r²SCAN+rVV10 gives a neutral Se atom on Ge's site in clean Ge(001)-2×1, strained by −3.0% in its plane (1.20 nm² cell) a mean bond distance from Se in the top atomic layer to neighbouring host atoms of 2.54 Å, an average bond length between Se in the second atomic layer and its host neighbors of 2.55 Å, a mean host–Se bond length for substitutional Se in the third atomic layer between the dimer rows of 2.63 Å, an average Se–host bond length, third atomic layer, beneath a dimer row of 2.54 Å, a mean nearest-neighbour Se–host distance in the fourth atomic layer, between dimer rows of 2.59 Å and a mean distance from selenium in the sixth atomic layer to its bonded host neighbours of 2.58 Å.